Calculated properties

A (010) slab of monoclinic ZnHgBe₂Se₄ [Cm] (9.7-Å-thick slab) was studied in r²SCAN, where its γ_surf equals 0.2 J/m². A (112̄0) slab of hexagonal RuO₃ [P6₃22] (7.1-Å-thick slab) was studied in r²SCAN, where its γ_surf equals 0.7 J/m². A Sb dopant on a P site (next to 1 Nb and 5 Ta) in monoclinic NbTaP₂ [Pc] (on 1 of 16 sublattice sites) was studied in HSE, where its calculated gap between the highest occupied and lowest unoccupied levels equals 0.000 eV. A (100) slab of tetragonal Ga₂Y₂Mg [P4/mbm] (11.0-Å-thick slab) was studied in HSE (remark: doubtful: it includes the strain energy of another functional's geometry), where its γ_surf equals 1.4 J/m². Within r²SCAN, orthorhombic AuLaSrSTe₂ [Cmcm] (remark: doubtful: two programs disagree under PBEsol) is found to have an effective mass of electrons of 0.43 m₀. A neutral Ti monovacancy in cubic AuFe₄Ti [F4̄3m] (pure-element reservoirs, 24-atom supercell) was studied in GGA-PBEsol (remark: doubtful), where its ΔE_f equals 4.2 eV. Within r²SCAN, a (100) slab of tetragonal PuOF [P4/nmm] (3.9-Å-thick slab) (remark: doubtful: it includes the strain energy of another functional's geometry) is found to have a γ_surf of 0.7 J/m². P substituting for Se (site 3 of 5) in Hf4Se5Te3 [P3m1] (1 in 15) was studied in OFR2 (remark: doubtful: the average over energy may be far from the value at the Fermi level itself, and can even change the other way), where its near-Fermi-level density of states (DOS, window half-width ≈ 0.4 eV) equals 0.173 states/eV per atom. tetragonal Pt₂MnTa [P4/mmm] was studied in EV93, where its near-Fermi-level density of states (DOS, window half-width ≈ 0.4 eV) equals 0.402 states/eV per atom, its DOS spin polarization near E_F equals -58.89 % and its highest spin magnetic moment among all atomic sites equals 2.741 Bohr magnetons. Within r²SCAN, a neutral Ga-on-P antisite defect (site 6 of 8) in monoclinic AlGa₃In₄P₈ [Pm] (pure-element reservoirs, 32-atom supercell) (remark: doubtful) is found to have a ΔE_f of 2.9 eV. SrRu2Ge2 [I4/mmm] was studied in PBEsol+DMFT, where its calculated energy gap equals 0.0 eV. orthorhombic InTi₂Hf₃ [Cmmm] was studied in SOGGA, where its calculated energy gap equals 0.0 eV. A La dopant on a Sr site in cubic Ir₄YSr [F4̄3m] (on 1 of 4 sublattice sites) was studied in LDA (VWN), where its near-Fermi-level density of states (DOS, window half-width ≈ 0.4 eV) equals 0.781 states/eV per atom. A (100) slab of triclinic Al₅Ag₄ [P1̄] (16.1-Å-thick slab) was studied in HSE12, where its work function Φ equals 4.1 eV. monoclinic Cu2GeS3 [Cc] was studied in TM (remark: doubtful: it includes the strain energy of another functional's geometry), where its formation energy per atom equals -0.3 eV per atom. Experiment gives it a formation enthalpy of -213.7 kJ/mol (298 K, EMF). Within HSE, a neutral Te-on-Cd antisite defect (next to 4 Se) in trigonal HgCdSeTe [P3m1] (calculated in a cell of 32 atoms) is found to have a calculated gap between the highest occupied and lowest unoccupied levels of 0.097 eV, a total magnetization of the cell of 0.000 Bohr magnetons and a highest spin magnetic moment among all atomic sites of 0.000 Bohr magnetons. A neutral Al-on-Ti antisite defect (site 2 of 3) in trigonal Al₂TaTi₅C₄ [P3̄m1] (pure-element reservoirs, 48-atom supercell) was studied in r²SCAN, where its ΔE_f equals 2.1 eV. Within HISS, zeta-Sn₃Cu₁₀ [P6₃/m] is found to have a near-Fermi-level density of states (DOS, window half-width ≈ 0.4 eV) of 0.165 states/eV per atom. orthorhombic Na₅CsAs₂ [Immm] was studied in MACE-MPA-0 (machine-learned potential), where its V/N equals 34 A^3/atom. Ba3GeO [Pm-3m] was studied in GGA-PBEsol, where its K_0 equals 42 GPa. A (110) slab of orthorhombic Al₈Cu₂Co₃ [Cmmm] (19.6-Å-thick slab) was studied in GGA-PBEsol, where its work function Φ equals 4.3 eV. Within PBEsol+DMFT, the (101) surface of V2MnRu3 [P4/mmm] (5.7 Å film) (remark: not the ground state) is found to have a long-time d-shell moment in the paramagnet (maximum over sites) of 3.893 Bohr magnetons and a largest instantaneous d-shell moment m_inst of 3.999 Bohr magnetons. Within r²SCAN, a (112̄0) thin film of Gd₂O₃ (~7 Å thick, outermost Gd replaced by La) is found to have a net spin moment of 1.4 Bohr magnetons per atom. Within HSE, the (100) surface of Ca3Ir2B [C2/c] (9.0 Å film) is found to have a work function Φ of 3.1 eV. A neutral Ni-on-Co antisite in Ru2CoNi2Al3 [R3m] (32-atom cell) was studied in r²SCAN, where its near-Fermi-level density of states (DOS, window half-width ≈ 0.4 eV) equals 0.523 states/eV per atom, its DOS spin polarization near E_F equals -37.81 %, its total magnetization of the cell equals 10.66 Bohr magnetons and its highest spin magnetic moment among all atomic sites equals 2.194 Bohr magnetons. A (110) slab of β-Co₂As₂O₇ [C2/m] (5.0-Å-thick slab) was studied in GGA-PBEsol, where its highest spin magnetic moment among all atomic sites equals 2.430 Bohr magnetons. Within mTASK, monoclinic MgGeO₃ [P2₁/m] (remark: doubtful) is found to have a hole eff. mass (directional harmonic avg.) of 2.766 m₀. A (010) slab of monoclinic Al₃Ga₂Ag [C2/m] (13.0-Å-thick slab) was studied in r²SCAN, where its average nearest-neighbor distance equals 2.778 Å, its film thickness (nucleus to nucleus) equals 11.38 Å and its minimum nearest-neighbour distance equals 2.733 Å. The (100) surface of NiAg2Cu4 [I4mm] (6.9 Å film) was studied in MACE-MPA-0 (machine-learned potential) (remark: doubtful: the cells may differ in a second way, such as a distortion that only some of them made, so their differences needn't come from the stated change), where its γ_surf equals 1.3 J/m². Within PET-OMat-S (machine-learned potential), Ga substituting for Co (next to 7 Si) in Ru3Co5Si8 [R3] (1 in 10) is found to have a substitution energy E_sub of 2.1 eV. Within OFR2, triclinic Sb₂VO₅ [P1̄] is found to have a calculated largest spacing between adjacent energy levels near the Fermi level of 1.495 eV and a calculated gap between the highest occupied and lowest unoccupied levels of 1.091 eV. tetragonal Al₂SrS₄ [I422] was studied in r²SCAN, where its formation energy per atom equals -1.7 eV per atom.